compound; symmetry; case; method; remark; result
tetragonal rutile tin(IV) oxide; -; Ru-for-Sn substitution, charge 0, spin 1, about D2h symmetry, nucleus: Ru with 6 O at 1.98 to 2.01 Å, part of the defect and with the most spin; HSE06; -; "net spin on the atom (in its Voronoi cell) 1.564 electrons; net s spin on the atom (in its PAW sphere) 0.006 electrons; net p spin on the atom (in its PAW sphere) 0.005 electrons; net d spin on the atom (in its PAW sphere) 1.526 electrons; net f spin on the atom (in its PAW sphere) 0.001 electrons"
beta-carborundum; -; pair made of a Si-site vacancy and a P-for-Si substitution, 3C polytype, charge -1, spin 1, about Cs symmetry, nucleus: Si with 4 C at 1.82 to 1.92 Å, 1.82 Å from the atom with the most spin, mean of 2 alike; DD-PBE0 on HSE06 geometries; -; net spin on the atom (in its Voronoi cell) 0.011 electrons
ferroelectric orthorhombic hafnium dioxide; -; Ti-for-Hf substitution, charge -1, spin 1/2, about C1 symmetry, nucleus: Hf with 7 O at 2.05 to 2.27 Å, 3.54 Å from the atom with the most spin; r2SCAN on HSE06 geometries; the electron may be partly the host's own; net spin on the atom (in its Voronoi cell) 0.001 electrons
HfZrO4 (hafnium zirconate); Pc; pair made of an Y-for-Hf substitution and a W-for-Hf substitution, polar orthorhombic phase, Hf and Zr in alternate (001) planes, charge 0, spin 1/2, about C1 symmetry, nucleus: Zr with 7 O at 2.02 to 2.27 Å, 3.41 Å from the atom with the most spin; DD-PBE0 on HSE06 geometries; -; net spin on the atom (in its Voronoi cell) 0.008 electrons
monoclinic zirconium oxide; P21/c; pair made of a Sc-for-Zr substitution and a Nb-for-Zr substitution, charge -1, spin 1/2, about C1 symmetry, nucleus: Zr with 7 O at 2.04 to 2.29 Å, 3.41 Å from the atom with the most spin; r2SCAN on HSE06 geometries; -; net spin on the atom (in its Voronoi cell) 0.013 electrons
α-aluminium oxide; R-3c; pair made of a Si-for-Al substitution and a Ge-for-Al substitution, charge +1, spin 1/2, about C1 symmetry, nucleus: O with 3 Al at 1.85 to 1.97 Å and 1 Ge at 1.94 Å, 1.94 Å from the atom with the most spin; r2SCAN on HSE06 geometries; this charge is never the stable one; net spin on the atom (in its Voronoi cell) 0.116 electrons
diamond-cubic germanium; Fd-3m; pair made of a vacancy and a P substitutional, at the measured lattice, charge 0, spin 1/2, about Cs symmetry, nucleus: Ge with 4 Ge at 2.44 to 2.48 Å, 2.48 Å from the atom with the most spin, mean of 2 alike; HSE06; "probably depends on the cell's size; sensitive to the k-mesh"; "net spin on the atom (in its Voronoi cell) 0.046 electrons; net s spin on the atom (in its PAW sphere) 0.002 electrons; net p spin on the atom (in its PAW sphere) 0.019 electrons; net d spin on the atom (in its PAW sphere) 0.003 electrons"
diamond cubic elemental silicon; Fd-3m; pair made of a Se substitutional and a Pt substitutional, charge 0, spin 1, about C3v symmetry, nucleus: Si with 1 Pt at 2.32 Å and 3 Si at 2.34 to 2.36 Å, 2.32 Å from the atom with the most spin, mean of 3 alike; PBEsol on HSE06 geometries; "the ground state is unsure; a mean over unlike nuclei or directions; not a gapped ground state in this method; sensitive to the k-mesh"; net spin on the atom (in its Voronoi cell) 0.088 electrons
tetragonal HfSiO4 (hafnium(IV) silicate); I41/amd; pair made of a F-for-O substitution and an Al-for-Si substitution, charge -1, spin 1/2, about Cs symmetry, nucleus: Si with 4 O at 1.60 to 1.63 Å, 3.64 Å from the atom with the most spin, mean of 2 alike; r2SCAN on HSE06 geometries; this charge is never the stable one; net spin on the atom (in its Voronoi cell) 0.009 electrons
diamond (carbon); -; Ag substitutional, charge +1, spin 1, about C3v symmetry, nucleus: C with 4 C at 1.51 to 1.56 Å and 1 Ag at 2.50 Å, 1.51 Å from the atom with the most spin, mean of 3 alike; r2SCAN on HSE06 geometries; -; net spin on the atom (in its Voronoi cell) -0.004 electrons
zinc-blende gallium monophosphide; -; Pd-for-Ga substitution, charge 0, spin 3/2, about Td symmetry, nucleus: Ga with 4 P at 2.36 to 2.37 Å, 3.84 Å from the atom with the most spin, mean of 12 alike; r2SCAN on HSE06 geometries; the ground state is unsure; net spin on the atom (in its Voronoi cell) 0.019 electrons
wurtzite gallium mononitride; -; Os-for-Ga substitution, charge +3, spin 1, about C3v symmetry, nucleus: Os with 4 N at 1.86 to 1.88 Å, part of the defect and with the most spin; DD-PBE0 on HSE06 geometries; -; net spin on the atom (in its Voronoi cell) 1.080 electrons
orthorhombic Si2N2O (disilicon dinitride oxide); Cmc21; pair made of an O-on-N antisite and a F-for-O substitution, charge +1, spin 1/2, about C1 symmetry, nucleus: Si with 2 N at 1.71 Å and 1 O at 1.86 Å, with the most spin; HSE06; this charge is never the stable one; "net spin on the atom (in its Voronoi cell) 0.555 electrons; net s spin on the atom (in its PAW sphere) 0.147 electrons; net p spin on the atom (in its PAW sphere) 0.164 electrons; net d spin on the atom (in its PAW sphere) 0.007 electrons"